formula	space group	system	functional	remark	result
monoclinic HfO2	P21/c	Sc on Hf's site next to Ti on Hf's site, charge 0, spin 1/2, about C1 symmetry, nucleus: Ti with 7 O at 1.82 to 2.36 Å, part of the defect, 4.23 Å from the atom with the most spin	DD-PBE0 on HSE06 geometries	a lower, rearranged state exists	Voronoi spin population of the atom -0.001 electrons
a-InZnO (In:Zn = 2:1)	-	O atom (bonded to 3 In and 1 Zn; 2.77 Å from the defect) at interstitial H (charge -1; as H on metal; nearest metals In at 1.8 Å, In at 2.0 Å, Zn at 2.9 Å, Zn at 3.1 Å and In at 3.4 Å)	r²SCAN	not checked against measurements; a learned potential made the glass; usually not the lowest form at this charge; without the cell's charged background, about 0.2 eV higher per unit of positive charge; with the core hole its sign may differ	initial-state oxygen 1s core-electron binding energy minus its mean value in the film without defects -0.31 eV; change in the atom's initial-state O 1s binding energy on introducing the defect 0.13 eV
the reaction SiHCl3* → SiCl3* + H* on Ru/Si-terminated CsCl-type RuSi(110) precovered with 16.5 Ru per nm²	-	0.97 nm² cell	harmonic transition-state theory on RPBE//rev-vdW-DF2	the program warned about an electronic state; the saddle is mainly another motion than the bond's breaking; may be too fast, as any rise to the separated fragments isn't counted	base-10 logarithm of the reactive sticking coefficient at 300 °C -7.3
tetragonal TiBaO$_3$	#99	Ti-site Gd (GdTi)	r²SCAN	the perfect host is probably unstable at 0 K	Bader charge of the Gd atom in charge state +1 2.13 e; Bader charge of the Gd atom in charge state -1 2.12 e
hydroxylated α-cristobalite SiO$_2$(101) (single silanols, 4.9 OH/nm²)	-	band of the O-H stretch of OH bonded to Hf and Si (one mode per cell) at the reacting site before the step Hf-O-H* + SiMe3(NMe2) → Hf-O-SiMe3* + HNMe2 (earlier: HfCl4 binds at O-H and loses Cl as HCl, then H2O replaces the grafted group's Cl with OH, releasing HCl (three times)), 1.6 nm² cell	r2SCAN+rVV10	not checked against measurements	infrared intensity per cell for polarization perpendicular to the surface 14 km/mol
solid Ti(C9H20N3)2Cl2 (C9H20N3 has SMILES CCN=C([N-]C(C)(C)C)N(C)C)	-	molecular crystal, space group P21/c, 4 formula units per primitive cell, hypothetical packing copied from the Zr analogue, an ordered model of a disordered crystal	rev-vdW-DF2	-	average Ti–Cl bond length 2.344 Å; average Ti–N bond length 2.087 Å; nearest C–C distance between neighbouring molecules 3.21 Å; nearest H–H distance between neighbouring molecules 2.08 Å; closest approach of carbon and hydrogen atoms in different molecules 2.71 Å
amorphous multicomponent oxide with In, Ga and Zn cations in a mole ratio of 2:1:2	-	H atom (of a hydroxyl; nearest O at 0.999 and 1.57 Å; its O has In at 2.06 Å (which has 6 O), In at 2.12 Å (6 O)) at interstitial H (charge -1; as a hydroxyl; nearest metals Zn at 2.6 Å, In at 2.6 Å, In at 2.9 Å, In at 2.9 Å and In at 3.0 Å)	LAK on r2SCAN geometries	such values missed their lab check, which had only other elements; a learned potential made the glass; it may ionize in a larger cell; metals trap two of the electrons, and in HSE06 such forms are almost never as stable as charge +1	²H quadrupole coupling constant C_Q 0.190 MHz; asymmetry η$_Q$ of the quadrupole coupling tensor 0.07
amorphous InGaZnO$_4$ quenched at 3 K/ps	-	O vacancy (charge +1; the missing O was bonded to 2 In and 1 Ga; nearest metals Ga at 1.7 Å, In at 1.9 Å, In at 2.4 Å, Zn at 3.2 Å and Zn at 3.3 Å)	HSE06	not checked against measurements; a learned potential made the glass	energy of charge state q minus the mean energy of states q−1 and q+1 (q is never stable when positive) 0.84 eV
clean Ru(0001) surface	-	C atom (bonded to 3 H and C; one of 4 alike) of intact adsorbed SiH2(NEt2)2, coverage 0.63 per nm²	PBEsol ΔSCF on r2SCAN+rVV10 geometries	not checked against measurements; at best metastable, as a reacted form is lower	core-level C 1s binding-energy shift (relative to C bonded to 3 H and C in gaseous SiH2(NEt2)2, after adding the adsorbate-free surface's work function) -0.98 eV
Tb-doped polar orthorhombic Hf$_{0.5}$Zr$_{0.5}$O$_2$ (Pca2₁) with Tb on 18.8% of cation sites and charge-compensating vacancies on 4.69% of O sites	-	stress-free, one quasi-random Hf13Zr13Tb6O61 cell	r2SCAN+rVV10	the polar phase is strongly distorted; a more distorted form of the stress-free polar phase is lower	average Born effective charge of Tb 4.00 e; average Born effective charge of Hf 5.15 e; average Born effective charge of Zr 5.24 e; average Born effective charge of O -2.61 e
the first transition state in the aqueous cleavage of the Zr-O bond of Zr(OH)F2-OZr(OH)3 (a cluster model of ZrO2) by F⁻	-	3 further explicit waters, etchant at 1 mol/L, a path on which the metal first binds the new group; at this point: Zr-F forms and H transfer	B3LYP-D4/C-PCM	-	d(Zr–O) for the bond to the leaving group 1.989 Å; imaginary frequency magnitude 91 1/cm; Zr···F distance for the bond being formed 3.424 Å; forming bond–leaving group bond angle 69 °
acetic acid adsorbed on amorphous Ta2O5 with 4.7 OH per nm²	-	coverage 0.79 per nm², reacted: split into C2H3O2 (on Ta) and H (on O), 1 O-H bond opened	rev-vdW-DF2//r2SCAN+rVV10	not checked against measurements; one small patch, and a learned potential made the glass; the surface is metastable, as it has a lower form; other products may be lower	reaction energy for chemisorption from the gas, with reaction at the surface (negative = exothermic) -1.35 eV
gas-phase ion-pair formation e⁻ + Ru(NH2)(hfac)(CO)2 → Ru(NH2)(CO)2⁺ + hfac⁻ + e⁻	-	hfac: hexafluoroacetylacetonato	PBE0-D3(BJ)//ωB97X-D3(BJ)	not checked against measurements; a ground state's spin is unsure	E$_{th}$ (thermochemical, 0 K) 7.55 eV
amorphous multicomponent oxide with In, Ga and Zn cations in a mole ratio of 1:1:2	-	O atom (bonded to 1 In, 1 Ga and 2 Zn at 1.86 to 2.32 Å), defect-free, quenched sample 8	HSE06 on r2SCAN geometries	such values missed their lab check; a learned potential made the glass	¹⁷O C_Q 3.88 MHz
the aqueous cleavage of the Si-N bond of Si(NH2)2-NH in the ring Si(NH2)2NH(SiH2NH)3 (a cluster model of silicon nitride) by HF with H3O⁺	-	3 further explicit waters, etchant at 1 mol/L, its parts already together, an alternative to the lowest path found, associative path	ωB97M-V/SMD//B3LYP-D4	this method missed its lab check; the vibrations don't confirm a saddle; ωB97M-V's Si-N barriers are far below those from measured etch rates	Gibbs free energy barrier at 25 °C (largest rise from the reactants or any preceding minimum) 60.1 kJ mol⁻¹
Re	#194	vacancy-assisted Cr migration, on Re's site, paired with a vacancy of Re	RPBE on r2SCAN geometries	-	magnetic moment of the chromium atom in the minimum-energy configuration 1.11 μ_B
a-InGaO (In:Ga = 1:5)	-	O atom (bonded to 1 In and 2 Ga; 2.98 Å from the defect) at an O vacancy holding two H (charge 0; as two H on metals; the missing O was bonded to 1 In and 2 Ga; nearest metals Ga at 2.0 Å, In at 2.0 Å, Ga at 2.4 Å, Ga at 3.0 Å and Ga at 3.2 Å)	HSE06 on r2SCAN geometries	such values missed their lab check; a learned potential made the glass	¹⁷O C_Q 5.31 MHz
adatom of silicon on the (111)-oriented platinum surface	-	2.1 Si atoms/nm², most stable site	BEEF-vdW on rescaled rev-vdW-DF2 geometries	the same calculation in rev-vdW-DF2 missed its lab check on pure metals	E$_{ads}$(Si) referenced to Si(s), negative if exothermic -1.50 eV
SnO2 (P42/mnm) with Pb on 2.08% of the Sn sites (5.7×10²⁰ cm⁻³)	-	periodic array of neutral dopants, at the undoped r2SCAN lattice	r²SCAN	not checked against measurements	average linear lattice expansion if the cell were free to relax 0.102 %; fractional change in the c lattice constant if the supercell were relaxed 0.123 %; strain ⊥ c expected on cell optimisation 0.092 %; linear lattice strain per unit dopant concentration 1.77 Å³; theoretical lattice-strain contribution to the doping-induced band gap change -0.036 eV
CH$_2$C(CH$_2$)NCCH$_2$(ads) → CH$_2$CNCCH$_2$(ads) + CH$_2$(ads) on mixed-terminated (Co/Si) CoSi$_2$(110)	-	-	rev-vdW-DF2	-	C–C distance at the transition state (breaking bond) 2.17 Å; transition-state imaginary-mode wavenumber with immobile slab atoms, sign dropped 266 1/cm; Bader charge on the adsorbate in the transition state (net) -2.44 e; ΔE$_{ZPE}$‡ for the forward reaction -0.11 eV
Mg-substituted BeO in the zinc blende structure, with a Mg cation site fraction of 25%	-	stress-free, one quasi-random Be36Mg12O48 cell	LDA	not checked against measurements	unit-cell dimension a 3.952 Å
clean InP(110)	-	surface In atom (bonded to 3 P, and to N of the adsorbate; 0.3 Å below the adsorbate-free surface's top heavy atom) beside intact adsorbed HfCp(NMe2)3, coverage 0.68 per nm²	r2SCAN on r2SCAN+rVV10 geometries	-	Bader effective charge of indium in the ground state 1.01 e; Bader atomic charge q(In) in the core-hole final state, hole charge counted 1.18 e
amorphous In-Ga-Zn oxide (In:Ga:Zn = 2:1:1)	-	O atom (bonded to 1 In, 1 Ga and 2 Zn; 2.97 Å from the defect) at an O vacancy holding one H (charge -1; as H on metal; the missing O was bonded to 1 In, 1 Ga and 1 Zn; nearest metals Zn at 1.5 Å, Ga at 1.8 Å, In at 2.0 Å, Ga at 2.7 Å and Zn at 3.5 Å)	r²SCAN	such values missed their lab check; a learned potential made the glass; the structure isn't a minimum in HSE06; it may ionize in a larger cell; metals trap two of the electrons, and in HSE06 such forms are almost never as stable as charge +1	¹⁷O C_Q 2.50 MHz; asymmetry η$_Q$ of the quadrupole coupling tensor 0.40
B4 ZnO	-	Li–N defect pair (Li$_{i}$–N$_{O}$), charge +1, spin 1/2, about Cs symmetry, nucleus: Li with 3 O at 1.92 to 1.94 Å and 6 Zn at 2.38 to 2.48 Å, part of the defect, 2.45 Å from the atom with the most spin	HSE06	-	⁷Li isotropic hyperfine coupling constant -1.90 MHz; lithium-7 axial hyperfine parameter (A∥ − a$_{iso}$)/2 1.52 MHz; nuclear quadrupole coupling constant of lithium-7 -0.16 MHz; Voronoi spin population of the atom 0.001 electrons
a bilayer of GaSe-type GaInTe2 (Te-Ga-In-Te from the bottom) in AbbA CbbC stacking	-	sites lettered from the bottom, anions in capitals	r2SCAN+rVV10	-	vertical separation between the closest atomic planes of neighboring layers 3.432 Å; interlayer C-mode frequency (rigid-layer approximation) 12.0 1/cm; wavenumber of the rigid-layer breathing mode 19.1 1/cm
Zn_Ti in a-Ti$_{42}$Si$_8$N$_{50}$	-	mean over sites	PBEsol on r2SCAN geometries	not checked against measurements; a learned potential made the glass	E$_{sub}$ (vs. bulk Zn and bulk Ti) 2.86 eV
a Si dangling bond (backed by three N) with added S near the interface of Si3N4 on the polar faces of GaN	-	1.0 Å into the amorphous Si3N4 from interface 2, the N face, (000-1), of GaN against Si3N4	HISS	one site in one model; shallow levels aren't counted; a lower structure may be missing; the passivant also bonds to other atoms; its rebonding leaves an atom further out short of a bond	preferred charge state in the p-type limit (Fermi level at the GaN VBM) 1 e; stable charge state for the Fermi level at the GaN conduction band minimum -1 e
the reactant complex of the gas-phase abstraction ScCp2Cl + H → ScCp2 + HCl	-	doublet	r2SCAN-D4//ωB97X-D3(BJ)	not checked against measurements	ΔH(298 K) relative to separated reactants -33.8 kJ mol⁻¹
gaseous Cu(thd)2	-	name: bis(2,2,6,6-tetramethyl-3,5-heptanedionato)copper	PBE0-D3(BJ)//ωB97X-D3(BJ)	not checked against measurements	ionisation energy (vertical) 7.61 eV; vertical EA 0.34 eV; adiabatic electron affinity (EA_a) 1.19 eV; vertical detachment energy (VDE) of the anion 2.32 eV
aluminum and molybdenum co-doped HfO$_2$, monoclinic P21/c polymorph, 6.25% and 3.12% of cation sites respectively	-	stress-free, one quasi-random Hf29Al2MoO64 cell	HSE06	not checked against measurements	tr(ε$_∞$)/3 4.30
4H-SiC	-	Ir interstitial defect (Ir$_{i}$), 4H polytype, charge +2, spin 1/2, about Cs symmetry, nucleus: Si with 4 C at 1.85 to 1.94 Å, 2.68 Å from the atom with the most spin	HSE06	this charge is never the stable one; sensitive to the k-mesh; the isotropic part lacks core polarization	²⁹Si A-tensor principal component of least magnitude -23.6 MHz; ²⁹Si principal hyperfine coupling constant (intermediate in magnitude) -23.9 MHz; largest-magnitude principal component of A(²⁹Si) -28.0 MHz
Ce-doped orthorhombic Pbcn HfO$_2$ with 6.25% of cation sites doped	-	clamped to the polar phase's (001) plane at +1% biaxial strain, in its own lowest orientation, one quasi-random Hf30Ce2O64 cell	r²SCAN	not checked against measurements	relative energy with respect to the ferroelectric Pca2_1 film 60.7 meV per formula unit